DFT results

RuRhCo2 in P3m1; PBEsol; a-axis length 2.616 Å; lattice parameter c 8.131 Å; density 11.09 g cm⁻³; average distance from each atom to its closest neighbor 2.474 Å
tetragonal perovskite BaTiO3, at 5 GPa; PBE; a-axis length 3.978 Å; lattice parameter c 4.073 Å; density 6.007 g cm⁻³; average distance from each atom to its closest neighbor 2.095 Å; minimum distance from Ba to its nearest neighbors 2.795 Å; maximum first-shell Ba–neighbour separation r_max 2.899 Å [experiment: BaTiO3 (tetragonal perovskite, P4mm) at ambient pressure: a = 3.994, c = 4.038 Å (298 K); BaTiO3 (tetragonal, P4mm) at ambient pressure: density = 6000 kg/m³]
ordered In0.5Ga0.5S0.25Se0.75 in P3m1, -2% biaxial strain in the (0001) plane; PBE+D3(BJ); a-axis length 3.777 Å; lattice parameter c 16.42 Å; density 5.223 g cm⁻³; average distance from each atom to its closest neighbor 2.520 Å; minimum distance from S to its nearest neighbors 2.406 Å; maximum first-shell S–neighbour separation r_max 2.406 Å
Si3GeSn2 in Imm2, +1% biaxial strain in the (001) plane; r2SCAN; a-axis length 4.141 Å; length of lattice vector b 4.170 Å; lattice parameter c 17.55 Å; density 4.322 g cm⁻³; average distance from each atom to its closest neighbor 2.492 Å; minimum distance from Sn to its nearest neighbors 2.581 Å
Na2CaOF2 in P4/mmm; PBEsol; a-axis length 4.647 Å; lattice parameter c 4.555 Å; density 2.365 g cm⁻³; average distance from each atom to its closest neighbor 2.277 Å; minimum distance from O to its nearest neighbors 2.277 Å; maximum first-shell O–neighbour separation r_max 2.323 Å
NiPt in P3m1, +1.6% biaxial strain in the (11-20) plane; PBE; a-axis length 2.732 Å; lattice parameter c 13.06 Å; density 15.19 g cm⁻³; average distance from each atom to its closest neighbor 2.595 Å; minimum distance from Ni to its nearest neighbors 2.479 Å; maximum first-shell Ni–neighbour separation r_max 2.732 Å
ordered SnSi1.5Ge0.5C2 in R3m, at 1.5 GPa; rev-vdW-DF2; a-axis length 3.174 Å; lattice parameter c 50.15 Å; density 5.036 g cm⁻³; average distance from each atom to its closest neighbor 2.018 Å; minimum distance from Sn to its nearest neighbors 2.073 Å; maximum first-shell Sn–neighbour separation r_max 2.269 Å
ordered W0.75Mo0.25S2 in Pmm2, +0.8% biaxial strain in the (010) plane; PBE+D3(BJ); a-axis length 3.179 Å; length of lattice vector b 12.10 Å; lattice parameter c 5.505 Å; density 7.090 g cm⁻³; average distance from each atom to its closest neighbor 2.410 Å; minimum distance from W to its nearest neighbors 2.404 Å